Computed values

ωB97M-V/C-PCM//B3LYP-D4 predicts that the aqueous cleavage of the Si-O bond of Si(OSiH3)(CH3)2-OSiH3 (a cluster model of a low-k organosilicate) by OH⁻ (3 further explicit waters, etchant at 1 mol/L, associative path) (remark: this method missed its lab check; the change with temperature is unreliable) has a log10 of the reaction rate per bond in 1/s from the Eyring equation at 80 °C with 1 M etchant of 2.2.
r²SCAN-D4/SMD//B3LYP-D4 predicts that the aqueous cleavage of the Ti-N bond of Ti(OH)3-NHTi(OH)3 (a cluster model of the oxidised surface of a nitride of Ti) by H2O2 (keeping its O-O bond) (3 further explicit waters, etchant at 1 mol/L, a path on which the metal first binds the new group) (remark: this method missed its lab check; the change with temperature is unreliable; the metal has fewer neighbors than in many solids, so may react far more easily than its film; the metal may hold too few waters; ωB97M-V's barriers on metals are below measured ones; forms with a further bridge, which can be much lower, were left out) has a log10 of the reaction rate per bond in 1/s from the Eyring equation at 80 °C with 1 M etchant of 6.6.
PBE0-D3(BJ)/SMD//B3LYP-D4 gives the aqueous oxidation of the Si-H bond of Si(OSiH3)3-H (a cluster model of silicon's native oxide) by ClO⁻ (3 extra explicit H2O, [etchant] = 1 M, multistep oxidation pathway) (remark: this method missed its lab check; the change with temperature is unreliable) a log10 of the reaction rate per bond in 1/s from the Eyring equation at 80 °C with 1 M etchant of 2.5.
PBE0-D3(BJ)/SMD//B3LYP-D4 gives In–O bond cleavage in In(OH)2(H2O)-OIn(OH)2(H2O) (a cluster model of In2O3) by Cl⁻ in aqueous solution (pathway with the entering group first bound to the metal, at 1 M etchant with 3 more explicit waters) (remark: this method missed its lab check; the change with temperature is unreliable; the metal has fewer neighbors than in many solids, so may react far more easily than its film; the metal may hold too few waters; ωB97M-V's barriers on metals are below measured ones; forms with a further bridge, which can be much lower, were left out) a log10 of the reaction rate per bond in 1/s from the Eyring equation at 80 °C with 1 M etchant of 7.7.
PBE0-D3(BJ)/SMD//B3LYP-D4 gives the cleavage of the Si–Si bond in the Si cluster model Si(SiH3)F2-SiH3 by HF in water (1 further explicit water, etchant at 1 mol/L, direct path with no adduct) (remark: this method missed its lab check; the change with temperature is unreliable) a log10 of the reaction rate per bond in 1/s from the Eyring equation at 80 °C with 1 M etchant of -5.8.
r²SCAN-D4/SMD//B3LYP-D4 gives the aqueous cleavage of the Al-O bond of [Al(OH)(H2O)4-OH2]²⁺ by water (pure water, 3 explicit water molecules added, exchange of coordinated water with solvent) (remark: this method missed its lab check; the change with temperature is unreliable; continuum solvation is poor at so high a charge; ωB97M-V's barriers on metals are below measured ones) a log10(k_Eyring/s⁻¹) per bond at 80 °C in pure water of 7.8 and a log10(k_Eyring/s⁻¹) per bond at 160 °C in pure water of 9.0.
ωB97M-V/C-PCM//B3LYP-D4 gives the aqueous cleavage of the Si-N bond of Si(NH2)(OH)2-N(SiH3)2 (a cluster model of silicon nitride) by H3PO4 (3 further explicit waters, etchant at 1 mol/L, associative path) (remark: this method missed its lab check; the change with temperature is unreliable; probably overstates the barrier, as another protonated group would leave first; ωB97M-V's Si-N barriers are far below those from measured etch rates) a log10 of the reaction rate per bond in 1/s from the Eyring equation at 80 °C with 1 M etchant of 5.9 and a log10 of the reaction rate per bond in 1/s from the Eyring equation at 160 °C with 1 M etchant of 5.8.
r²SCAN-D4/SMD//B3LYP-D4 gives aqueous Si-Sn scission with HF2⁻ as the etching species (SiF3-SnH3 cluster for SiGeSn) (3 additional explicit water molecules, 1 M etchant, associative mechanism) (remark: this method missed its lab check; the change with temperature is unreliable; rough, as its top isn't a saddle) a log10 of the reaction rate per bond in 1/s from the Eyring equation at 80 °C with 1 M etchant of 8.1.